Calculated properties

gas-phase reaction MoCl5 + C6H5OH → Mo(OC6H5)Cl4 + HCl, second reactant: a molecular model of a phenolic hydroxyl; surface modeled: an oxidised carbon mask, or a resist / PW6B95-D3(BJ)//ωB97X-D3(BJ) (remark: not checked against measurements) / enthalpy of reaction at 298 K: -27.3 kJ mol⁻¹
Cu(111) + 9.1 F/nm² (adsorbed on the bare surface), removal of one surface atom as CuF(g), 0.66 nm² surface cell / r²SCAN+rVV10 (remark: not checked against measurements; an upper bound) / lowest removal energy found among the sites, with any ligands supplied by the surface: 4.02 eV
bare molybdenum (100) facet, removal of one surface atom as Mo(g), 0.79 nm² surface cell / r²SCAN+rVV10 (remark: not checked against measurements; an upper bound; r2SCAN+rVV10's magnetism here may be an artefact) / lowest removal energy found among the sites, with any ligands supplied by the surface: 6.42 eV
amorphous indium gallium zinc oxide with an atomic ratio of In:Ga:Zn = 5:1:3, O atom (bonded to 3 In and 1 Zn at 1.99 to 2.54 Å), defect-free, melt-quenched sample 4 / r2SCAN (remark: such values missed their lab check; a learned potential made the glass; the sign means little, as η is near 1) / NQCC C_Q for ¹⁷O: -2.73 MHz / quadrupole asymmetry parameter η: 0.92